DFT results

amorphous HfO₂ sandwiched between TiN(001) electrodes, O atom (bonded to 3 Hf at 2.12 to 2.42 Å and 1 Ti at 2.14 Å; 2.5 Å from the defect's centre; 2.2 Å into the amorphous HfO2 from the electrode's outer plane) at an O vacancy (4.3 Å into the amorphous HfO2 from the electrode's outer plane) in a stack by LAK ΔSCF on r2SCAN geometries (remark: atoms' shifts narrowly missed their lab check; one small model of the interface; the stack has a lower, rebuilt form; the shift's zero is unsure by a few tenths of an eV) → core-level O 1s binding-energy shift (relative to the mean line 3 to 5.5 Å from the metal in the amorphous HfO2 without the defect) -0.43 eV
initially clean, siloxane-terminated α-quartz SiO₂(0001) with 0.7 O/nm² replaced by F (2 F per O), reaction O(surface) + 2 HF(g) → 2 F(surface) + H2O(g), 1.44 nm² surface cell by HSE06//r2SCAN+rVV10 (remark: not checked against measurements) → mean reaction energy (from zero up to this coverage) -1.73 eV
reaction CH₃N(CH₂)CH₃* → N(CH₃)₂* + CH₂* on Al-terminated γ-TiAl(110) by r2SCAN+rVV10//rev-vdW-DF2 (remark: the same calculation in rev-vdW-DF2 missed its lab check; the slab's lower magnetic state isn't used) → activation barrier from the adsorbed reactant 0.81 eV
amorphous oxide of Ga and Zn in the atomic ratio 2:1, O atom (bonded to 3 Ga; 3.87 Å from the defect) at interstitial H (charge +1; as a hydroxyl; nearest metals Ga at 2.4 Å, Zn at 2.5 Å, Zn at 2.5 Å, Ga at 2.7 Å and Ga at 2.8 Å) by r2SCAN meta-GGA (remark: such values missed their lab check; a learned potential made the glass) → quadrupole coupling C_Q of ¹⁷O 4.28 MHz, field-gradient asymmetry η 0.56
2H-phase MoSe₂ (P63/mmc) with 12.5% substitution of Ta for Mo (dopant density 2.0×10²¹ cm⁻³), bulk layered structure, periodically repeated neutral impurities, r2SCAN+rVV10 lattice of the pure host, spin-orbit coupling not included by r2SCAN on r2SCAN+rVV10 geometries (remark: the same calculation in HSE06 missed its lab check) → computed change in the band gap (undoped host with as many holes in jellium) 0.016 eV
cuprite dicopper oxide, Al replacing Cu, atoms exchanged with reservoirs of the pure elements by HSE06 hybrid DFT (remark: not checked against measurements) → formation energy with Fermi level in mid gap -0.48 eV, most stable charge with Fermi level in mid gap 1 e, formation energy with Fermi level at valence band top (charge +2) -1.73 eV, formation energy with Fermi level at valence band top (charge +1) -1.50 eV, formation energy with Fermi level at valence band top (charge 0) -0.33 eV
intermediate state in Mo-O bond cleavage by H₂PO₄⁻(aq) in MoO₃ represented by the cluster MoO₂(OH)-OMoO₂OH, 3 further explicit waters, etchant at 1 mol/L, a path on which the metal first binds the new group; at this point: with the bond whole and a new group other than water on the metal by ωB97M-V/SMD//B3LYP-D4 → Mo-O Wiberg bond order (bond to the leaving group) 0.77, intrinsic atomic orbital charge on the central Mo 1.92 e, intrinsic atomic orbital charge on the leaving O -0.81 e
amorphous HfO₂ with an initial OH coverage of 6.7 nm⁻², after substitution of 6.7 OH/nm² by F, reaction OH(surface) + HF(g) → F(surface) + H2O(g), 1.20 nm² surface cell by (RPA+rSE)@PBEsol//r2SCAN+rVV10 (remark: not checked against measurements; a rebuilt layer, which a real surface needn't reach; one patch of a glass that a learned potential made; rSE may overbind here) → mean reaction energy (from zero up to this coverage) -0.39 eV
amorphous oxide with a metal composition of In:Ga:Zn = 3:1:2, Zn atom (bonded to 4 O at 1.88 to 2.02 Å), undefected host, quenched structure no. 5 by LAK on r2SCAN geometries (remark: such values missed their lab check; a learned potential made the glass; the sign means little, as η is near 1) → quadrupole coupling C_Q of ⁶⁷Zn 16.2 MHz
splitting of a free GeBr₂I₂ molecule into neutral GeBrI₂ and Br fragments by CCSD(T)//ωB97X-D3(BJ) (remark: not checked against measurements) → bond dissociation energy at 0 K 2.97 eV
amorphous oxide with a metal composition of In:Ga:Zn = 4:1:1, O atom (bonded to 4 In at 2.13 to 2.27 Å), undefected host, quenched structure no. 1 by LAK on r2SCAN geometries (remark: such values missed their lab check; a learned potential made the glass) → quadrupole coupling C_Q of ¹⁷O -1.93 MHz
α′-Ag₃In, J ⟂ [001] within the (110) surface plane, single crystal, Fuchs-Sondheimer-type diffuse surfaces with p = 0 by r2SCAN + a Boltzmann size-effect model (remark: not checked against measurements; its bulk resistivity comes from a calculation that missed its lab check) → thin-film resistivity at 295 K (5 nm thick) 16.8 μΩ cm, thin-film resistivity at 295 K (10 nm thick) 11.3 μΩ cm, thin-film resistivity at 295 K (20 nm thick) 8.40 μΩ cm
antipolar Pbca phase of ZrO₂ with Al substituted on 6.25% of the cation sites and 1.56% of the O sites vacant for charge compensation, epitaxial constraint: polar phase (111), biaxial strain 0%, orientation of lowest energy for this phase, 1 SQS, Zr₃₀Al₂O₆₃ by r2SCAN+rVV10 (remark: not checked against measurements) → energy relative to the polar Pca21 film 10.4 meV per formula unit
Cu [Fm-3m], open step along [11-2] on the (111) surface, unreconstructed, one layer high, from the vicinal (132) surface with terraces 5.0 Å wide by DFT (PBEsol) → lowering of the step energy by relaxation (per period) 79 meV, number of missing neighbours per period (within 3.03 Å, beyond the terraces') 4, step period 4.37 Å, step height 2.06 Å
V_O near the a-Al₂O₃/a-InGa₃Zn₂O₈ interface, at a depth of 3.0 Å in amorphous Al₂O₃ from interface 1, 3-fold coordinated by Al, EF = E_VBM of a-InGa₃Zn₂O₈, relative to molecular O₂ by r2SCAN meta-GGA (remark: one site in one model; not checked against measurements) → formation energy (charge +1) 4.15 eV, formation energy (charge 0) 6.05 eV
electron-attachment-induced fragmentation of vapor-phase ZrO(OH) into Zr(OH)⁻ and neutral O by ωB97M-V//ωB97X-D3(BJ) (remark: not checked against measurements) → thermochemical threshold energy at 0 K 7.08 eV
oxygen vacancy in amorphous indium–zinc oxide (In:Zn atomic ratio 1:1), realization no. 6 of the 162-atom cell, electron chemical potential at the CBM, atomic reference ½O₂ by DD-PBE0 (remark: a learned potential made the glass; not checked against measurements) → lowest formation energy plus long-range migration barrier (charge +2) 3.72 eV
4H-silicon carbide, Ti replacing Si, 2a site, CN = 4 (C), d_avg = 1.88 Å by DD-RSH-CAM (remark: less sure for a partly filled d or f shell; this method missed its lab check) → transition level above valence band (0/-1) 3.02 eV, transition level below conduction band (0/-1) 0.31 eV [measured: SiC (4H, P63mc): defect level below the conduction band 0.16 eV (single crystal, for Ti, ionized acceptor, cubic site), defect level below the conduction band 0.12 eV (for Ti, acceptor)]
N–Mo pair (neutral atoms, isolated), energetically most favorable electronic state identified by scalar-relativistic r2SCAN → highest occupied orbital energy (0.15 Å apart) -3.00 eV, highest occupied orbital energy (0.2 Å apart) -3.03 eV, highest occupied orbital energy (0.25 Å apart) -5.33 eV, highest occupied orbital energy (0.3 Å apart) -4.98 eV, highest occupied orbital energy (0.35 Å apart) -4.45 eV, highest occupied orbital energy (0.4 Å apart) -3.99 eV
aqueous cleavage of the Si-O bond of Si(OH)3-OCH3 (a cluster model of deposited SiO2) by HF with H3O⁺, 3 additional explicit water molecules, 1 M preassociated etchant, associative pathway by B3LYP-D4/C-PCM (remark: this method missed its lab check) → Gibbs energy rise at 25 °C (between the two points that set ωB97M-V's barrier) 58.5 kJ/mol
Al3Hf [I4/mmm], interstitial O, D022 structure by r2SCAN + defect scattering theory (remark: not checked against measurements; another form has nearly the same energy) → residual resistivity in the dilute limit (averaged over directions) 21.6 μΩ cm per at.%, residual resistivity in the dilute limit (along a) 19.2 μΩ cm per at.%, residual resistivity in the dilute limit (along c) 26.3 μΩ cm per at.%
thermal ALD of RhAl on Al/Rh-terminated RhAl(110) from RhCp(CO)2, then AlI3, then H2, doses: 10 Pa for 2 s then 100 Pa for 10 s then 100 Pa for 10 s, with 5 s purges by a mean-field microkinetic model on RPBE//rev-vdW-DF2 (worse than guessing on published processes) (remark: this model missed its lab check; the model has no sink for the precursor's carbon, so any that stays limits growth; no sign that the precursor is stable) → highest temperature of the ALD window (scanned from 50 to 400 °C) 400 °C
isolated slab with 12 metal-atom layers built from bulk ferroelectric Pca21 ZrO₂ in the (011) orientation, polar axis [001], adsorbed species: OH⁻ (positive face) and H⁺ (negative face), 1 each per 38 Å² by LDA on r2SCAN+rVV10 geometries (remark: not checked against measurements) → surface energy (mean of both faces, relative to the crystal and free H2O at 0 K) 1.2 J/m2, energy relative to the bulk monoclinic (P21/c) phase and free H2O at 0 K 278.9 meV per cation, energy of the crystal that it was cut from relative to the bulk monoclinic (P21/c) phase 40.1 meV per cation
Si(100)-(2×1):H with one H on each dimer atom, etch step (*Ge)(*Si)(*SiH)SiF + HF(g) → (*Ge)(*SiH)SiF2 + *SiH (HF breaking the Si-Si back bond; Ge in place of one of the site's Si neighbours), 1.18 nm² surface cell by RPBE//r2SCAN+rVV10 (remark: r2SCAN+rVV10 missed its lab check on barriers) → activation barrier (from the adsorbed state) 1.59 eV, transition-state energy (relative to the separated reactants) 1.52 eV, reverse barrier 1.90 eV